DFT results

Compound	Symmetry	Method	net magnetic moment μ [μB/atom]
chromium manganese gallium nitride (CrMn₂GaN)	P4/mmm	PBE	0.45